Calculated properties

| crystal | space group | case | method | remark | result |
|---|---|---|---|---|---|
| Ni2Ge | P-62m | neutral Ge vacancy (site 1 of 2), 27-atom cell | SCAN+rVV10 | - | near-Fermi-level density of states (DOS, window half-width ≈ 0.4 eV) 0.720 states/eV per atom |
| Zr4InN | P2/m | neutral native zirconium interstitial (Zr(i)), 24-atom simulation cell | r2SCAN+rVV10 | doubtful: the average over energy may be far from the value at the Fermi level itself, and can even change the other way | near-Fermi-level density of states (DOS, window half-width ≈ 0.4 eV) 0.701 states/eV per atom |
| GdSnO | P4/nmm | chlorine-on-oxygen substitution (Cl(O)), 1-in-8 replacement | DFT-HSE06 | - | near-Fermi-level density of states (DOS, window half-width ≈ 0.4 eV) 0.192 states/eV per atom; degree of spin polarisation around EF 5.26 %; largest atomic spin magnetic moment 6.940 μB |
| PdNi7Ge4 | Pm | iron-on-nickel substitution (Fe(Ni)) (site 2 of 7), 1-in-14 replacement | DFT-HSE06 | - | near-Fermi-level density of states (DOS, window half-width ≈ 0.4 eV) 0.269 states/eV per atom |
| γ2-Mn5Al8 | R3m | Ag substituting for Mn (next to 6 Al and 6 Mn), 1 in 10 | DFT-r2SCAN | - | near-Fermi-level density of states (DOS, window half-width ≈ 0.4 eV) 0.495 states/eV per atom; degree of spin polarisation around EF -28.11 %; largest atomic spin magnetic moment 3.533 μB |
| TaGe2 | Fmmm | - | DFT (LDA) | - | near-Fermi-level density of states (DOS, window half-width ≈ 0.4 eV) 0.289 states/eV per atom |
| Ti5C3P2 | R-3m | silicon-on-carbon substitution (Si(C)) (site 1 of 2), 1-in-12 replacement | r2SCAN+D3(BJ)-ATM | - | near-Fermi-level density of states (DOS, window half-width ≈ 0.4 eV) 0.386 states/eV per atom |
| ZrSnPt3Se10 | P3m1 | - | r2SCAN+D3(BJ) | - | near-Fermi-level density of states (DOS, window half-width ≈ 0.4 eV) 0.135 states/eV per atom |
| Sc2Fe3Ir | R-3m | Ni substituting for Fe, 1 in 12 | DFT-PBEsol | - | near-Fermi-level density of states (DOS, window half-width ≈ 0.4 eV) 0.935 states/eV per atom; degree of spin polarisation around EF -14.78 %; net spin magnetisation per cell 17.6 μB; largest atomic spin magnetic moment 1.827 μB |
| RuCuAl2 | Fm-3m | - | DFT (LDA) | - | near-Fermi-level density of states (DOS, window half-width ≈ 0.4 eV) 0.405 states/eV per atom |
| AuCu4 | C2/m | - | DFT-PBEsol | doubtful: it relaxed to a cell whose proportions differ from the given one's by over 8% | near-Fermi-level density of states (DOS, window half-width ≈ 0.4 eV) 0.290 states/eV per atom |
| Y4InS2 | P21/m | Ga substituting for In, 1 in 4 | DFT-r2SCAN | - | near-Fermi-level density of states (DOS, window half-width ≈ 0.4 eV) 0.585 states/eV per atom |